Computed values

At the r2SCAN level, Cu8 Si1 (F-43m, cubic) shows a formation energy of -0.03 eV/atom.